Computed values

| compound | symmetry | system | theory | remark | result |
|---|---|---|---|---|---|
| W(CH₂)(CH₃)* fragmentation step giving W(CH₃)* + CH₂* on an W(110) slab | - | - | RPBE//rev-vdW-DF2 | - | activation barrier relative to the adsorbed reactant 0.35 eV |
| o-HfO₂ (Pca2₁, polar) | - | stress-free, uniform polarization reversal with the polar and spacer layers swapping roles | r2SCAN | not checked against measurements; another path to the same state is lower | energy barrier for polarization reversal 65.5 meV per formula unit |
| gaseous InCl2(dmp)⁺ | - | doublet, cation of: dichloro(3-dimethylaminopropyl)indium | ωB97X-D3(BJ) | - | zero point energy (ZPE) 4.646 eV |
| a-SiO₂ slab with 4.1 surface OH per nm² | - | reaction [C2F3O2]* + MoO2Cl2 → Cl* + [C2F3O2]MoO2Cl at a full inhibitor layer of CF3COOH (bound by CF3COOH + OH* → C2O2F3* + H2O; 3.4 per nm²), 1.45 nm² cell | optB88-vdW//r2SCAN+rVV10 | not checked against measurements; one patch of a glass that a learned potential made; the slab has a lower form | energy of the transition state with respect to the separated reactants 1.17 eV; activation barrier relative to the adsorbed state 1.71 eV; reaction energy to the adsorbed products, relative to the separated reactants -0.15 eV; reaction energy between isolated reactants and isolated products 0.75 eV |
| CH₂C adsorbed on the (131) surface of C54-phase TiSi₂ with mixed Si/Ti termination (lattice parameters a < b < c) | - | - | RPBE//rev-vdW-DF2 | the same calculation in rev-vdW-DF2 missed its lab check | reaction energy of formation from gaseous CH₄ and gaseous H₂ 2.38 eV |
| bare a-InGaZnO₄ surface | - | F atom (bonded to W, and to Ga of the surface) of intact adsorbed WF6, coverage 0.86 per nm² | HSE06 ΔSCF on r2SCAN+rVV10 geometries | not checked against measurements; one small patch, and a learned potential made the glass; partly dissociated, with a bond stretched by over 18%; a bond of the surface opens | F 1s core-level shift with respect to W-bound F in gaseous WF₆ -1.85 eV |
| aqueous conversion of [Ce(OH)2(H2O)5]⁺ (capped octahedral, doublet) to [Ce(OH)2(H2O)4]⁺ (octahedral, doublet) | - | balanced by liquid water | ωB97M-V/SMD//B3LYP-D4 with 12 explicit outer waters and a learned potential's vibrations | not checked against measurements; unsure by about 10 kJ/mol | ΔG°(25 °C) 9.0 kJ/mol |
| bare Ru(0001) surface | - | etch step HBr(g) → Br (on 3 Ru) + H (on 3 Ru) (HBr breaking its H-Br bond), 1.01 nm² cell | rev-vdW-DF2//r2SCAN+rVV10 | not checked against measurements | ΔE_rxn (separated reactants → product) -2.57 eV |
| a-InZnO (In:Zn = 5:1) | - | In atom (bonded to 4 O; to 5 O without the defect; 2.61 Å from the defect) at an O vacancy (charge +2; the missing O was bonded to 3 In and 1 Zn; nearest metals Zn at 2.5 Å, In at 2.6 Å, In at 2.7 Å, In at 2.7 Å and In at 3.0 Å) | r2SCAN | such values missed their lab check, which had only other elements; a learned potential made the glass; the sign means little, as η is near 1 | indium-115 quadrupolar coupling C_Q -441 MHz; ηQ 0.90 |
| the gas-phase reaction MoO2Cl2(py) → MoO2Cl2 + pyridine | - | py: pyridine | PBE0-D3(BJ) | this method missed its lab check | reaction enthalpy for bond cleavage at 298 K 75.0 kJ/mol; reaction entropy at a temperature of 298 K and a pressure of 1 bar 166 J/(mol K) |
| bare Co(0001) | - | ordered monolayer of the phosphonic acid C11H25O4P (R-PO(OH)2 → RPO3H* + ½ H2, R = 11-hydroxyundecyl), 3.81 molecules per nm², 1 per cell | rev-vdW-DF2 | this kind of calculation missed its lab check; such changes were mostly too negative | change in work function after coating (Δφ) -1.71 eV |
| beta-Si₃N₄ | P6₃/m | Irᵢ, net spin 1 μB at charge -2 and 0 μB at charge -3, in a metastable form at charge -3 | r2SCAN | one charge is never the lowest (negative U) | configuration coordinate displacement ΔQ for the -2/-3 transition 0.94 amu^½ Å; maximum ionic displacement between the -2 and -3 charge states 0.07 Å |
| C | Fd-3m | in biaxial tension in (111), equal strains in the plane, free along its normal | r2SCAN | - | ε⊥ at biaxial strain ε∥ = 24% -1.5 %; ε⊥ at biaxial strain ε∥ = 26% -1.6 % |
| formation of TiCl₃* and cyclo[CCHCHCHCH]* from Ti(cyclo[CCHCHCHCH])Cl₃* on the Al₃Ti(110) surface terminated by Al atoms | - | - | optB88-vdW//rev-vdW-DF2 | the same calculation in rev-vdW-DF2 missed its lab check | activation barrier relative to the adsorbed reactant 0.66 eV |
| Al/Ni-terminated NiAl(110) with adsorbed PF | - | - | r2SCAN+rVV10//rev-vdW-DF2 | the same calculation in rev-vdW-DF2 missed its lab check | formation energy (gas-phase references: HF, PH₃, H₂) -1.57 eV |
| an isolated pair of neutral S and V atoms | - | lowest electronic state found, head-on collision, by centre-of-mass energy | scalar-relativistic CCSD(T) | not checked against measurements | closest-approach distance at 3000 eV 0.3019 Å |
| an adlayer of atomic O on Pt(111) | - | 1.29 nm² cell | RPBE//rev-vdW-DF2 | - | E_f per adsorbate at 0.8 nm⁻² (average, referenced to O₂(g)) -0.82 eV; E_f per adsorbate at 2.3 nm⁻² (average, referenced to O₂(g)) -0.79 eV; E_f per adsorbate at 4.7 nm⁻² (average, referenced to O₂(g)) -0.65 eV; E_f per adsorbate at 7.0 nm⁻² (average, referenced to O₂(g)) -0.49 eV; E_f per adsorbate at 9.3 nm⁻² (average, referenced to O₂(g)) -0.30 eV; E_f per adsorbate at 14.8 nm⁻² (average, referenced to O₂(g)) 0.27 eV |
| β-Ga2O3 | C2/m | Al on Ga's site next to interstitial O, charge +1, spin 1/2, on the Ga site with 6 O at a mean 2.00 Å, about C1 symmetry, nucleus: Ga with 4 O at 1.79 to 2.06 Å, 2.41 Å from the atom with the most spin | DD-PBE0 on HSE06 geometries | the isotropic part lacks core polarization | Fermi contact term for ⁶⁹Ga -6.87 MHz; axial hyperfine coupling constant b of ⁶⁹Ga (with A∥ = a + 2b) 1.11 MHz |
| monoclinic ZrO₂ | P2₁/c | Nᵢ | r2SCAN | the spin is unsure; a lower state may be missing | number of unpaired electrons per defect of charge +3 0.0; number of unpaired electrons per defect of charge +2 1; number of unpaired electrons per defect of charge +1 0.0; number of unpaired electrons per defect of charge 0 1; number of unpaired electrons per defect of charge -1 0.0; N local moment for q = +2 (PAW sphere) 0.52 μ_B |
| polar Pca2_1 ZrO₂(001) slab between the O faces of two IrO₂(100) electrodes shorted together | - | 8 cation planes thick, rutile IrO2 strained to fit the film, single domain, polarization counted from cubic fluorite, polarity named as it started, planes counted from the interface that the polarization points away from | r2SCAN+rVV10 | not checked against measurements; the film didn't stay uniform, so its phase and any polarization are only the starting ones; an electrode reconstructed; an interface reacted | mean Bader charge per cation in cation plane 1 2.65 e; mean Bader charge per cation in cation plane 2 2.68 e; mean Bader charge per cation in cation plane 3 2.68 e; mean Bader charge per cation in cation plane 4 2.68 e; mean Bader charge per cation in cation plane 5 2.68 e; mean Bader charge per cation in cation plane 6 2.68 e |
| otherwise passivated Si(001)-(2×1):Cl surface | - | reaction SiF4(g) → SiF3* + F* (dissociative adsorption) at the two atoms of one dimer (bare Si and bare Si), 2.36 nm² cell | transition-state theory on r2SCAN+rVV10 | this method missed its lab check on barriers | decadic logarithm of the rate of passage over the barrier (s⁻¹ per empty site) starting from gas at 1 Torr and 400 °C 0.7; decadic logarithm of the rate of passage over the barrier (s⁻¹ per empty site) starting from gas at 1 Torr and 600 °C 1.0; decadic logarithm of the rate of passage over the barrier (s⁻¹ per empty site) starting from gas at 1 Torr and 800 °C 1.2; decadic logarithm of the rate of passage over the barrier (s⁻¹ per empty site) starting from gas at 1 Torr and 1000 °C 1.4; log10 surface reaction rate constant (s⁻¹, from the adsorbed state, 400 °C) 8.3; log10 surface reaction rate constant (s⁻¹, from the adsorbed state, 600 °C) 9.0 |
| ZnO (wurtzite), Mg content 50% of cation sites | - | (0001) film at 0% biaxial strain, one quasi-random Zn24Mg24O48 cell, single domain | r2SCAN | not checked against measurements | elastic stiffness constant C11 206 GPa; elastic stiffness constant C12 115 GPa; elastic stiffness constant C13 103 GPa; elastic stiffness constant C33 183 GPa; elastic stiffness constant C44 47 GPa |
| Mo/Ti₃SiN₄/Mo sandwich with bcc (110) leads and ~10 Å of melt-quenched Ti₃SiN₄ | - | the lowest in energy of 3 small samples, listed from the bottom up, close-packed rows parallel | r2SCAN | a learned potential made the glass | net Bader charge of the lower Mo normalized to interface area 5.1 e/nm²; net Bader charge per unit area of the Ti₃SiN₄ -9.8 e/nm²; Bader charge per area on the upper Mo (positive = electron loss) 4.6 e/nm² |
| LaSi₂ | I4₁/amd | Cᵢ | r2SCAN + defect scattering theory | not checked against measurements | Δρ0,avg/c in the dilute limit 24.0 μΩ cm per at.%; residual resistivity increase per at.% of defects along [100], dilute limit 23.9 μΩ cm per at.%; specific residual resistivity along the c axis (dilute limit) 24.0 μΩ cm per at.% |
| amorphous multicomponent oxide with In, Ga and Zn cations in a mole ratio of 2:3:1 | - | O atom (bonded to 1 In and 2 Ga; to 1 In, 2 Ga and 1 Zn without the defect; 2.12 Å from the defect) at an O vacancy (charge +2; the missing O was bonded to 1 In and 2 Ga; nearest metals In at 2.1 Å, Ga at 2.3 Å, Ga at 2.5 Å, Ga at 2.6 Å and Ga at 3.5 Å) | HSE06 on r2SCAN geometries | such values missed their lab check; a learned potential made the glass | ¹⁷O quadrupole coupling C_Q (eQV_zz/h) 3.98 MHz |
| gaseous La(iPrCp)2⁻ | - | anion of: bis(isopropylcyclopentadienyl)lanthanum | ωB97M-V//ωB97X-D3(BJ) | a ground state's spin is unsure; spin-contaminated | ground-state multiplicity 1 |
| amorphous Al2O3 with 7.2 OH per nm² | - | reaction O-H* + MoO2Cl2 → O-MoO2Cl* + HCl at a full inhibitor layer of butylphosphonic acid (bound by BuPO3H2 + OH* → PC4H10O3* + H2O; 5.4 per nm²), less one molecule per cell,, 1.11 nm² cell, gas at 10 Pa | transition-state theory on rev-vdW-DF2//r2SCAN+rVV10 | not checked against measurements; a higher saddle may lie on the way; one patch of a glass that a learned potential made; the reference layer relaxed to a lower form; the slab has a lower form; with estimated vibrations | log10[k(400 °C)/s⁻¹] for the adsorbed precursor state reacting 6.2 |
| the gas-phase dissociative electron attachment e⁻ + CFClBrI → CFClBr⁻ + I | - | - | PBE0-D3(BJ)//ωB97X-D3(BJ) | not checked against measurements | thermodynamic threshold energy at 0 K -0.24 eV |
| fluorinated bixbyite In₂O₃(111) with 3.4 F/nm² | - | reaction In(C2H5)* + F* + Zn(C2H5)2(g) → In(C2H5)2* + ZnF(C2H5)(g) at a top In atom (originally bonded to 3 O and 3 F), 1.78 nm² cell | rev-vdW-DF2//r2SCAN+rVV10 | not checked against measurements; a state may be metastable | reaction energy of ligand uptake 1.61 eV |
| wet-etch step in which aqueous OH⁻ breaks the SiH-Si dimer backbond of the H-capped Si9 cage cut from Si(100) | - | 3 further explicit waters, etchant at 1 mol/L, associative path | PBE0-D3(BJ)/SMD//B3LYP-D4 | this method missed its lab check | ΔGPC relative to isolated reactants (T = 25 °C) -45.5 kJ/mol |
| amorphous multicomponent oxide with In, Ga and Zn cations in a mole ratio of 1:4:1 | - | In atom (neighbours O at 2.01, 2.03, 2.12, 2.17 and 2.57 Å; nearest metal Ga at 3.05 Å; 2.51 Å from the defect) at an O vacancy (charge +2; the missing O was bonded to 2 In and 1 Ga; nearest metals Ga at 2.2 Å, In at 2.5 Å, In at 2.6 Å, Ga at 3.1 Å and In at 3.4 Å) | r2SCAN ΔSCF | not checked against measurements; a learned potential made the glass; without the cell's charged background, about 0.2 eV higher per unit of positive charge | In 3d core-level binding energy shift relative to the In average in the defect-free film 0.25 eV |
| a shorted capacitor of polar (Pca21) Hf0.5Zr0.5O2 (001) between W(110) electrodes | - | 8 cation planes thick, ordered alloy, bcc W strained to fit the film, abrupt single-domain model, polarization counted from cubic fluorite, polarized from bottom to top, with one O moved from the film's outermost layer into the electrode at the top interface, one per 79 Å², neutral cell, planes counted from the interface that the polarization points away from | r2SCAN+rVV10 | not checked against measurements | out-of-plane polar shift between the cation and anion sublattices at cation layer 2 0.29 Å; out-of-plane polar shift between the cation and anion sublattices at cation layer 3 0.30 Å; out-of-plane polar shift between the cation and anion sublattices at cation layer 4 0.30 Å; out-of-plane polar shift between the cation and anion sublattices at cation layer 5 0.31 Å; out-of-plane polar shift between the cation and anion sublattices at cation layer 6 0.31 Å; out-of-plane polar shift between the cation and anion sublattices at cation layer 7 0.31 Å |